Crystal, Space group, Case, Functional, Remark, ΔE_sub [eV]
C15 Laves phase TaV2, -, "point defect Hf_{Ta}, site fraction 1/8", DFT-PBEsol, -, 0.50
InGa3PAs3, P1, "point defect Be_{Ga} (next to 3 As and 1 P), site fraction 1/12", r²SCAN+rVV10, -, 0.77
SiGe, C2, "point defect As_{Ge} (site 2 of 3), site fraction 1/15", DFT (LDA), doubtful: it includes the strain energy of another functional's geometry, 0.57
intermetallic Au2ZnGa2, P6_3/mmc, "point defect Cd_{Au}, site fraction 1/12", DFT-PBEsol, -, 0.85
InGaSb2 (indium gallium antimonide), I-42d, "point defect Zn_{In}, site fraction 1/8", PET-OMat-S (machine-learned potential), -, 0.16
L12 VCo3, -, "point defect Pb_{V}, site fraction 1/8", r²SCAN+SOC, -, 3.25
Cr2GaC MAX phase, P63/mmc, "Ca substituting for Cr, 1 in 16", DFT-r2SCAN, doubtful, -0.55
inverse Heusler Fe2CoGe, -, "point defect Ru_{Fe} (next to 4 Co and 4 Fe), site fraction 1/16", N12, doubtful: it includes the strain energy of another functional's geometry, 1.19
Sc8Ge3BiTe4, R-3m, "point defect Al_{Ge}, site fraction 1/6", r²SCAN+SOC, doubtful: it includes the strain energy of another functional's geometry, 2.17
intermetallic Mg2YAg, Cmcm, "point defect Hf_{Y}, site fraction 1/8", DFT-HSE06, -, 1.57
chi-WCo3, -, "point defect Nb_{W}, site fraction 1/6", vdW-DF-cx, doubtful: it includes the strain energy of another functional's geometry, -0.50
InGa4AlSb6 (indium gallium aluminum antimonide), Pm, "point defect Sn_{Al}, site fraction 1/4", PET-OMat-S (machine-learned potential), -, 0.51
W, Pm-3n, "point defect Li_{W} (12-fold site), site fraction 1/32", MACE-MPA-0 (machine-learned potential), -, 1.50
Ca2Au2PSb, P3m1, "point defect S_{Sb}, site fraction 1/9", SevenNet-l3i5 (machine-learned potential), -, -0.87
β1-Ni3Si, -, "point defect Fe_{Si}, site fraction 1/8", MACE-MPA-0 (machine-learned potential), -, 1.67
RbC2O2, P-1, "N substituting for C, 1 in 12", SOGGA11, doubtful: it includes the strain energy of another functional's geometry, 2.34
intermetallic Y3Ag3Ga8, C2/m, "point defect Lu_{Y} (17-fold site), site fraction 1/6", DFT-r2SCAN, -, 0.37
intermetallic NbCuAl2, P4/mmm, "point defect Pd_{Cu}, site fraction 1/8", DFT-r2SCAN, -, -0.73
In2Al3Sb5 (indium aluminum antimonide), Cm, "point defect Hg_{In}, site fraction 1/6", DFT-r2SCAN, doubtful, 1.03
Sr4SnO6 (strontium tin oxide), R-3c, "point defect Ge_{Sn}, site fraction 1/4", DFT (LDA), doubtful: it includes the strain energy of another functional's geometry, -0.35
NbO (niobium oxide), Pm-3m, "point defect F_{O}, site fraction 1/12", SevenNet-l3i5 (machine-learned potential), -, 1.20
K2PtTe2 (potassium platinum telluride), C2/m, "point defect Sb_{Te}, site fraction 1/14", DFT-HSE06, doubtful: it includes the strain energy of another functional's geometry, 1.42
MgTa2O6 (magnesium tantalum oxide), P4_2/mnm, "point defect Ge_{Ta}, site fraction 1/8", DFT-PBEsol, -, 6.39
intermetallic Pd13Ag3, Amm2, "point defect Cu_{Pd} (site 5 of 7), site fraction 1/26", DFT-PBEsol, -, -0.11